crystal  space group  case  theory  remark  result  expt.
orthorhombic InAl$_{2}$P$_{3}$  #31  -  PBEsol  -  formation energy -0.4 eV per atom  -
tetragonal Be$_{2}$CdZn$_{2}$Te$_{5}$  #119  -  r2SCAN  -  hole mass (harmonic mean over directions) 0.298 m_e  -
tetragonal AlBN$_{2}$  #115  at 5 GPa  PET-OMat-S (machine-learned potential)  -  volume 8 Å³ per atom  -
LiAg4Br5  I4/m  -  vdW-DF-cx  -  calculated smallest direct gap 2.115 eV  -
monoclinic FrBrCl  #12  -  PBEsol  without LO-TO splitting  highest zone-center phonon frequency 240 cm⁻¹  -
tetragonal PtNi$_{5}$  #123  in the unit cell of CoNi$_{5}$  BLYP+SOC  -  density of states within about 0.2 eV of the Fermi level 1.537 states/eV per atom; largest spin moment on one atom 0.612 μB; largest orbital moment on one atom, in size 0.052 μB  -
orthorhombic BeMgCd$_{2}$Te$_{2}$Se$_{2}$  #35  -  AM05  -  hole mass (harmonic mean over directions) 0.306 m_e; energy of mixing from BeMgCd2Te4 and BeMgCd2Se4 in the P-42m structure 18.56 meV/atom  -
KLiS  P4/nmm  -  PET-OMAD-S (machine-learned potential)  -  volume 21 Å³ per atom  -
Al2TeSSe  Cc  -  r2SCAN  -  density 3.371 g/cm³; lattice constant a 10.45 Å; lattice constant c 7.263 Å; β of the conventional cell 129.0 °; mean distance from the Al site to its 4 nearest neighbours 2.448 Å  -
Zr2C  P-3m1  -  PBEsol  -  density of states within about 0.2 eV of the Fermi level 0.700 states/eV per atom; mean Fermi velocity 2.910 10⁵ m/s  -
MgZnSe2  P-4m2  -  HSE03  -  volume 25 Å³ per atom  -
monoclinic GaTe  #12  uniaxial [010] strain of +3%  HSE06+D3(BJ)  -  calculated smallest direct gap 1.399 eV  unstrained GaTe (C2/m): band gap 1.69 eV (298 K)
rhombohedral NaTlO$_{2}$  #160  -  PBEsol  -  elastic constant C44 -2.74 GPa  -
orthorhombic ZrSi$_{2}$C$_{3}$  #25  -  r2SCAN  -  hole mass (harmonic mean over directions) 0.888 m_e  -
monoclinic In$_{3}$AlN$_{3}$As  #8  -  PET-OMat-S (machine-learned potential)  without LO-TO splitting  highest zone-center phonon frequency 610 cm⁻¹  -
rhombohedral SbLaO$_{3}$  #160  -  vdW-DF-cx  -  volume 21 Å³ per atom  -